formula  system  method  remark  (+4/+3) charge transition level above the VBM of amorphous InGaZn4O7 [eV]
interstitial C near the interface of amorphous HfO2 on amorphous InGaZn4O7  1.1 Å into the amorphous InGaZn4O7 from interface 2, bonded to 3 O at charge +4, bonded to 1 In + 2 O at charge 0  TASK  one site in one model; one charge is only metastable; not converged with the cell's size; an unsure charge correction; its depth differs with its charge; the same calculation in HSE06 missed its lab check  3.72